Calculated properties

formula & space group & system & functional & remark & highest optical phonon frequency at Γ [cm-1] \\
\hline
SrCaO2 & R-3m & at 4 GPa & DFT (r2SCAN) & without LO-TO splitting & 476 \\